First-principles data

| crystal | space group | method | result |
|---|---|---|---|
| SrRuO3(O2) | P21/m | r2SCAN | crystal density 4.94 g/cm3; signed distance to the hull of all other phases (positive above) 148 meV per atom; atomization energy per atom 4.59 eV per atom |
| monoclinic Sn$_2$NiO$_5$ | #6 | r²SCAN+U+rVV10 | crystal density 6.78 g/cm3; signed distance to the hull of all other phases (positive above) 102 meV per atom |
| hexagonal RhBa$_3$Se$_5$ | #193 | r2SCAN | crystal density 5.96 g/cm3; signed distance to the hull of all other phases (positive above) 124 meV per atom; atomization energy per atom 4.33 eV per atom; total DOS at the Fermi energy 0.07 per eV per atom |
| AuSn2SiAs3 | Pbam | r²SCAN+rVV10 | crystal density 6.97 g/cm3; signed distance to the hull of all other phases (positive above) 30 meV per atom; atomization energy per atom 3.63 eV per atom; total DOS at the Fermi energy 0.19 per eV per atom |
| Ga2TaTe5 | P-1 | r²SCAN+rVV10 | crystal density 6.36 g/cm3; signed distance to the hull of all other phases (positive above) 41 meV per atom; atomization energy per atom 3.72 eV per atom; total DOS at the Fermi energy 0.14 per eV per atom |
| triclinic Al$_4$O$_5$ | #2 | r2SCAN | crystal density 3.60 g/cm3; signed distance to the hull of all other phases (positive above) 72 meV per atom; atomization energy per atom 6.17 eV per atom; total DOS at the Fermi energy 0.02 per eV per atom |
| tetragonal Ni$_6$NdCa | #123 | r2SCAN | crystal density 6.95 g/cm3; signed distance to the hull of all other phases (positive above) 307 meV per atom; total DOS at the Fermi energy 0.71 per eV per atom |
| NiFe2SiO6 | P-1 | r²SCAN+U | crystal density 4.65 g/cm3 |
| CrHfTiO7 | P-3 | r²SCAN+rVV10 | crystal density 5.10 g/cm3; signed distance to the hull of all other phases (positive above) 29 meV per atom; atomization energy per atom 6.35 eV per atom |
| Cs2CoO3 | Cmcm | r2SCAN | crystal density 4.62 g/cm3; signed distance to the hull of all other phases (positive above) 19 meV per atom; atomization energy per atom 3.89 eV per atom |
| tetragonal TiFeN | #129 | r2SCAN | crystal density 6.19 g/cm3; signed distance to the hull of all other phases (positive above) 84 meV per atom; atomization energy per atom 5.92 eV per atom; total DOS at the Fermi energy 0.34 per eV per atom |
| orthorhombic Y$_6$B | #51 | r2SCAN | crystal density 4.42 g/cm3; signed distance to the hull of all other phases (positive above) 20 meV per atom; atomization energy per atom 4.53 eV per atom; total DOS at the Fermi energy 0.74 per eV per atom |
| monoclinic Ga$_7$Fe$_{21}$O$_{40}$ | #5 | r²SCAN+U | crystal density 5.23 g/cm3; signed distance to the hull of all other phases (positive above) 29 meV per atom |
| rhombohedral Ir$_2$O$_3$F | #166 | r2SCAN | crystal density 10.12 g/cm3; signed distance to the hull of all other phases (positive above) 330 meV per atom; atomization energy per atom 4.67 eV per atom; total DOS at the Fermi energy 0.40 per eV per atom |
| tetragonal Fe$_3$O$_2$F$_4$ | #136 | r2SCAN | crystal density 4.59 g/cm3; atomization energy per atom 4.77 eV per atom; total DOS at the Fermi energy 0.828 per eV per atom |
| tetragonal RuCo$_2$Sb$_4$ | #139 | r²SCAN+rVV10 | crystal density 8.91 g/cm3; signed distance to the hull of all other phases (positive above) 329 meV per atom; atomization energy per atom 3.84 eV per atom; total DOS at the Fermi energy 0.49 per eV per atom |
| hexagonal MoCuN$_2$ | #194 | r2SCAN | crystal density 8.03 g/cm3; signed distance to the hull of all other phases (positive above) 205 meV per atom; atomization energy per atom 4.90 eV per atom; total DOS at the Fermi energy 0.35 per eV per atom |
| tetragonal Ta$_{10}$Hf$_9$O$_{16}$H$_{13}$ | #119 | r²SCAN+rVV10 | crystal density 12.36 g/cm3; signed distance to the hull of all other phases (positive above) 67 meV per atom; atomization energy per atom 6.57 eV per atom; total DOS at the Fermi energy 0.12 per eV per atom |
| hexagonal IrMnSi | #189 | r2SCAN | crystal density 10.85 g/cm3; signed distance to the hull of all other phases (positive above) 36 meV per atom; atomization energy per atom 5.69 eV per atom; total DOS at the Fermi energy 0.25 per eV per atom |
| Ir4B | P21/m | r2SCAN | crystal density 19.75 g/cm3; atomization energy per atom 7.02 eV per atom; total DOS at the Fermi energy 0.534 per eV per atom |
| orthorhombic GdSbO$_3$ | #62 | r2SCAN | crystal density 7.06 g/cm3; signed distance to the hull of all other phases (positive above) 221 meV per atom; atomization energy per atom 5.45 eV per atom |
| cubic Os$_2$ScAs | #225 | r²SCAN+rVV10 | crystal density 14.08 g/cm3; signed distance to the hull of all other phases (positive above) 711 meV per atom; atomization energy per atom 6.21 eV per atom; total DOS at the Fermi energy 0.11 per eV per atom |
| monoclinic CrLiB$_2$O$_4$F$_2$ | #15 | r²SCAN+U | crystal density 3.53 g/cm3 |
| orthorhombic VRuO$_5$ | #57 | r²SCAN+rVV10 | crystal density 5.35 g/cm3; signed distance to the hull of all other phases (positive above) 14 meV per atom; atomization energy per atom 5.47 eV per atom |